When an isolated slab with 6 metal-atom layers built from bulk ferroelectric Pca21 HfO2 in the (001) orientation (polar axis c, 1×2 cell, with 2 × (OH⁻ added on the positive face and H⁺ added on the negative face), doped with 1 La for Hf and 1 interstitial H per 52 Å² cell, dopants in the outermost cation layer at the polarization's positive face) is calculated with one-shot HSE06 on r2SCAN+rVV10 orbitals and geometries (remark: not checked against measurements; includes a lasting rearrangement of the host), the solution energy (taking up hexagonal La2O3 and H2O and giving off monoclinic HfO2) is -1.787 eV per La.